Q: What does PBEsol give for an ultrathin sheet of As2SSb2SeTe4 (remark: doubtful)?
A: The ionization energy is 5.40 eV.